- ZnTaNbN<sub>4</sub> (Imma): DFT (PBEsol) (remark: doubtful: the cell and its end members may not have kept one structure) energy of mixing from ZnTa2N4 and ZnNb2N4 in the Fd-3m structure 0.840 meV/atom